We ran PET-OMat-S (machine-learned potential) on Cr substituting for Sn in L12 Ni3Sn in Pm-3m (1 in 8) and found that its substitution energy E_sub is 0.95 eV.

When Zr substituting for Ta (site 2 of 3) in TiTa5Al2C4 in P-3m1 (1 in 20) is calculated with r2SCAN-L (remark: doubtful: it includes the strain energy of another functional's geometry), the substitution energy E_sub is -0.31 eV.

When a strontium-for-rubidium substitution (8-fold site) in tetragonal Rb2HgGeSe4 in I-4 (1/8 substitution) is calculated with DFT-PBEsol, the substitution energy E_sub is -0.55 eV.

We ran r2SCAN+D3(BJ)-ATM on a sulfur-for-oxygen substitution (6-fold site) in monoclinic Ca4O3F2 in C2/m (1/9 substitution) and found that its substitution energy E_sub is 2.54 eV.